First-principles data

SevenNet-l3i5 (machine-learned potential) gives the (110) surface of Ti4IrCu (space group P4/mmm) (4.2 Å film) a surface energy γ of 1.50 J m⁻².
DFT (r2SCAN) predicts that SrLaIr$_{2}$Ga$_{2}$ (space group P$\bar{3}$m1, no. 164) has a D(E) averaged from about 0.4 eV below to about 0.4 eV above E$_{F}$ of 0.559 states/eV per atom.
SevenNet-0 (machine-learned potential) predicts that Mn$_{4}$Co$_{8}$PbSb$_{3}$ (space group Pm$\bar{3}$m, no. 221) has a polycrystalline transverse sound velocity of 1.471 km/s and a Debye temperature from elastic constants of 208.5 K.
DFT (PBEsol) predicts that Nb$_{16}$FeCo$_{15}$Si$_{16}$ (space group I$\bar{4}$3m, no. 217) has a computed max. energy gap near E$_{F}$ of 0.725 eV and a computed highest occupied to lowest unoccupied eigenvalue gap of 0.000 eV.
hybrid DFT (HSE06) gives YLuGe$_{2}$O$_{7}$ (space group C2, no. 5) a cell parameter a of 6.923 Å, a b of 9.090 Å and a lattice constant c of 4.954 Å.
hybrid DFT (HSE06) gives a (100) slab of NiIn$_{3}$ (space group P4$_{2}$/mnm, no. 136) (6.8 Å film) a computed VBM–CBM gap of 0.00 eV.
MACE-MPA-0 (machine-learned potential) gives BaGa$_{2}$Si$_{2}$ (space group Cmcm, no. 63) a Voigt–Reuss–Hill shear modulus of 27.30 GPa, a polycrystalline Young's modulus (Hill) of 70.15 GPa, a VRH Poisson's ratio of 0.285, a longitudinal wave velocity of the polycrystalline aggregate of 4.358 km/s, a polycrystalline transverse sound velocity of 2.391 km/s and a Debye temperature from elastic constants of 278.5 K.
r²SCAN+D3(BJ) gives a (10$\bar{1}$0) slab of CaZnO$_{2}$ (space group P3$_{1}$21, no. 152) (15.7 Å film) a surface energy γ of 1.26 J m⁻².